First-principles data

Crystal & Symmetry & Case & Functional & Remark & Log10 of the vacancies per host atom needed to trap half of the F (100 °C) & Log10 of the vacancies per host atom needed to trap half of the F (400 °C) & Log10 of the vacancies per host atom needed to trap half of the F (800 °C) \\
\hline
C1 Mo2 & Pbcn & fluorine trapped by the carbon vacancy & r²SCAN & not checked against measurements & -9.4 & -5.1 & -3.0 \\
C1 Mo1 & P$\bar{6}$m2 & fluorine trapped by the carbon vacancy & RPBE on rescaled r2SCAN geometries & not checked against measurements & -60.1 & -33.2 & -20.8 \\
Si2 V1 & P6$_{2}$22 & fluorine trapped by the vanadium vacancy & r2SCAN+rVV10 on rescaled r2SCAN geometries & not checked against measurements & -37.8 & -21.4 & -13.8 \\
N1 V2 & P$\bar{3}$1m & fluorine trapped by the nitrogen vacancy, the lowest of the inequivalent N sites & r2SCAN+rVV10 on rescaled r2SCAN geometries & not checked against measurements & -14.4 & -8.3 & -5.5 \\
Pd & Fm$\bar{3}$m & vacancy-trapped fluorine & r2SCAN+rVV10 on rescaled r2SCAN geometries & not checked against measurements; run without spin, though r2SCAN would give the crystal moments & -35.7 & -20.7 & -13.8 \\